First-principles data

When Ca4ZnO5 [I4/mmm, tetragonal] (+3% uniaxial strain along [001]) is calculated with r²SCAN, the calculated smallest valence-to-conduction band gap at the same k-point is 2.872 eV.
When Ca3BaS [Pm-3m, cubic] is calculated with WC, the calculated band gap is 0.00 eV.
When Al2PAs [Pm, monoclinic] is calculated with PBE, the longitudinal wave speed cL in a polycrystal is 6.648 km s⁻¹, the vt (polycrystal) is 3.802 km s⁻¹ and the elastic-constant Debye temperature TD is 447.8 K.
When In2GaAlS6 [P-6m2, hexagonal] is calculated with PBE, the single-crystal elastic constant C33 is 136.7 GPa, the single-crystal elastic constant C44 is 37.78 GPa, the Poisson's ratio from the Hill-averaged bulk and shear moduli is 0.327, the longitudinal wave speed cL in a polycrystal is 5.304 km s⁻¹, the vt (polycrystal) is 2.691 km s⁻¹ and the elastic-constant Debye temperature TD is 323.2 K.
We ran PBEsol on CuPt-ordered InGaP2 [R3m] (+1% uniaxial strain along [0001]) and found that its lowest zone-center optical phonon frequency (negative if imaginary) is 63.63 cm⁻¹.
When Ga3AlN2P2 [P3m1, trigonal] (-1% biaxial strain in the (11-20) plane) is calculated with PBEsol, the out-of-plane strain normal to (11-20) is 0.852 %.
We ran PBEsol on Pb3ZrTi2O9 [Pmm2, orthorhombic] (+2% biaxial strain in the (001) plane) and found that its cell length a is 4.037 Å, its lattice parameter b is 12.01 Å, its unit-cell parameter c is 4.159 Å, its crystal density is 7.848 g/cm3, its average nearest-neighbour interatomic distance is 2.028 Å and its minimum first-shell distance around Ti is 1.759 Å.
When double perovskite MgPb2TeO6 [Fm-3m, cubic] (+1.5% biaxial strain in the (001) plane, other dimensions held) is calculated with PBEsol, the E_strain is 5.273 meV/atom and the average in-plane stress (tensile positive) is 4.228 GPa.
When Ge3C2S2 [P3, trigonal] (+3% biaxial strain in the (0001) plane, other dimensions held) is calculated with PBEsol, the DOS within ~0.4 eV of EF is 0.190 states/eV per atom, the E_strain is 3.918 meV/atom and the average in-plane stress (tensile positive) is 1.210 GPa.
We ran HSE06@PBE on GaAlInP3 [P3m1, trigonal] and found that its calculated band gap is 1.89 eV.
We ran PBEsol on RhAl3 [R-3m, rhombohedral] and found that its lowest zone-center optical phonon frequency (negative if imaginary) is 111.8 cm⁻¹.
When In5GaP6 [Pm, monoclinic] is calculated with HSE06@PBE, the calculated smallest valence-to-conduction band gap at the same k-point is 1.524 eV.